Computed values

compound	case	method	remark	result
cyclo[CH₂CH₂CH₂CH₂CH₂]* → cyclo[CH₂CH₂CH₂CH₂CH]* + H* on W(110)	-	optB88-vdW//rev-vdW-DF2	not checked against measurements	reaction energy relative to isolated adsorbed species, without coadsorbate interactions -0.52 eV
organosilicate glass (SiCOH) with CH3/Si = 1 (Si₂₂C₂₂O₃₃H₆₆ model)	reaction Si-O + H2O → Si-OH + H-O of one molecule with one Si-O bond, minimum encountered when sampling such bonds	r2SCAN+rVV10	this method missed its lab check on reaction energies; the glass is a bond-switching model	ΔE_rxn (vs. free molecule + empty glass, negative = favourable) -0.59 eV
the reaction O2* → 2 O* on Ru(0001) precovered with 1.3 dmbd per nm²	1.59 nm² cell, dmbd: 2,3-dimethylbutadiene	RPBE//rev-vdW-DF2	not checked against measurements; an adsorbed state may be short-lived	reaction energy relative to isolated adsorbed species, without coadsorbate interactions -3.70 eV
reaction CoCp(CO)2* → Co(cyclo[CCHCHCHCH])(CO)2* + H* on Al/Co-terminated CoAl(110)	-	rev-vdW-DF2	this method puts whole depositions too far uphill; the program warned about an electronic state	reaction energy relative to isolated adsorbed species, without coadsorbate interactions -0.42 eV